Task: estimate the r²SCAN result for an In atom (bonded to 5 O; to 6 O without the defect; 2.46 Å from the defect) at an O vacancy (charge +2; the missing O was bonded to 4 In; nearest metals In at 2.3 Å, In at 2.3 Å, In at 2.3 Å, In at 2.5 Å and In at 3.3 Å) in amorphous In-Zn oxide (In:Zn = 1:1) (remark: not checked against measurements; a learned potential made the glass; the structure isn't a minimum in HSE06; includes a lasting rearrangement of the glass; without the cell's charged background, about 0.2 eV higher per unit of positive charge; with the core hole its sign may differ).
Answer: initial-state chemical shift of the In 1s binding energy from its mean in the defect-free film -0.06 eV and initial-state In 1s core-level binding energy shift relative to the same atom in the defect-free structure 0.21 eV